First-principles data

1. Ag2TeCl6 in P-31m: HSE computed minimum vertical gap between the valence and conduction bands 2.49 eV
2. SrCeTa2O8 in C2, #5: HSE computed minimum vertical gap between the valence and conduction bands 3.16 eV
3. GaAsO4 in P21/c, #14: r²SCAN+rVV10 computed minimum vertical gap between the valence and conduction bands 1.96 eV
4. InHf2SbO8 in C2/c, #15: HSE computed minimum vertical gap between the valence and conduction bands 5.14 eV
5. Sr6Ni4Ga2O17 in C2221, no spin: r²SCAN+U computed minimum vertical gap between the valence and conduction bands 1.30 eV
6. LaAlF6 in C2/m, #12: HSE computed minimum vertical gap between the valence and conduction bands 8.49 eV
7. TlAlF6 in R-3: HSE computed minimum vertical gap between the valence and conduction bands 5.61 eV
8. RbAuS in Cmcm, #63: HSE computed minimum vertical gap between the valence and conduction bands 3.15 eV
9. BiSF in R-3m, #166: HSE computed minimum vertical gap between the valence and conduction bands 1.93 eV
10. MgScAlO4 in P2/m, #10: r²SCAN computed minimum vertical gap between the valence and conduction bands 4.81 eV
11. LiAsF6 in R-3, #148: HSE computed minimum vertical gap between the valence and conduction bands 8.46 eV
12. BaSnF6 in R-3m, #166: r²SCAN computed minimum vertical gap between the valence and conduction bands 6.11 eV
13. SmZnPO in R-3m: HSE (remark: 4f levels left out) computed minimum vertical gap between the valence and conduction bands 2.05 eV
14. pyrolusite (MnO2): HSE computed minimum vertical gap between the valence and conduction bands 2.15 eV [experiment: band gap = 0.26 eV (β)]
15. CaMg2F6 in P-31m, #162: HSE computed minimum vertical gap between the valence and conduction bands 9.57 eV, ρ_calc 2.96 g/cc
16. BeTiN2 in P-3m1, #164: HSE computed minimum vertical gap between the valence and conduction bands 3.89 eV
17. cubic In2Ge2O7: HSE computed minimum vertical gap between the valence and conduction bands 3.18 eV [experiment: In2Ge2O7 (C2/m): band gap = 4.43 eV]
18. Lu5ScGa10O24 in I4122, #98: HSE computed minimum vertical gap between the valence and conduction bands 5.25 eV
19. defect chalcopyrite ZnGa2S4 in I-4, #82: HSE computed minimum vertical gap between the valence and conduction bands 3.60 eV
20. TlPb2Cl7 in C2/m, #12: r²SCAN+rVV10 computed minimum vertical gap between the valence and conduction bands 2.16 eV
21. chalcopyrite CuGaS2 in I-42d, #122: HSE computed minimum vertical gap between the valence and conduction bands 2.14 eV [experiment: band gap = 2.33 eV]
22. Sr2CaTeO6 in I4/m, #87: HSE computed minimum vertical gap between the valence and conduction bands 5.46 eV
23. PbOF in P-4m2: HSE computed minimum vertical gap between the valence and conduction bands 0.79 eV
24. ellisite (Tl3AsS3): HSE computed minimum vertical gap between the valence and conduction bands 1.74 eV